| formula | symmetry | functional | result |
|---|---|---|---|
| tetragonal AlZrRu₂ | P4/mmm | r2SCAN | unscreened Drude plasma frequency ħω_p 5.21 eV; smallest principal Drude plasma energy ħω_p 5.10 eV; position of the lowest plasmon resonance 20.62 eV; solar absorptivity of the opaque material 48 %; T_vis of a 10 nm film 23 %; hyperbolic window width 0.00 eV |
| orthorhombic Be₂RaSi₂O₇ | Pmn2₁ | HSE06 | calculated Eg (direct) 7.53 eV; calculated SOC-corrected band gap 7.27 eV; calculated minimum vertical band gap in the presence of SOC 7.50 eV |
| tetragonal In₂NbTi₅ | I4/mmm | r2SCAN | number of 3d electrons per titanium atom in filled states 2.9; EF-referenced center of mass of the occupied Ti 3d partial DOS -1.19 eV; number of 4d electrons per niobium atom in filled states 4.5; EF-referenced center of mass of the occupied Nb 4d partial DOS -1.36 eV; number of 5s electrons per indium atom in filled states 1.2; EF-referenced center of mass of the occupied In 5s partial DOS -5.97 eV |
| tetragonal Bi₃AuPd₄Sr₂ | P4̄m2 | r2SCAN+rVV10 | hyperbolic window width 0.00 eV; mean ε2 over 800–2500 nm (interband only, no Drude term) 26 |